| Formula | Symmetry | Method | ΔEf [eV atom⁻¹] |
|---|---|---|---|
| HgMg3SeTe3 | No. 38 | DFT-PBEsol | -0.73 |